First-principles data

Compound, Space group, Case, Method, Substitution energy [eV]
Ga₄YSr, No. 119, "scandium-for-strontium substitution (Sc(Sr)), site fraction 1/5", PET-MAD-S 1.6 (machine-learned potential), 0.11
RhIrNb₂, No. 123, "hafnium-for-niobium substitution (Hf(Nb)), site fraction 1/16", GGA-PBEsol, -0.50
Pd₂Ge, No. 139, "gallium-for-germanium substitution (Ga(Ge)), site fraction 1/8", HSE06, -0.17
PbAuNaTe₂, No. 2, "scandium-for-lead substitution (Sc(Pb)), site fraction 1/6", SevenNet-l3i5 (machine-learned potential), -1.76